{"formula": "BaSr3Au8Al4Sn4", "sg": "I4mm", "xc": "GGA-PBEsol", "energy of mixing from BaAu2AlSn and SrAu2AlSn in the P4/nmm structure [meV/atom]": -0.100}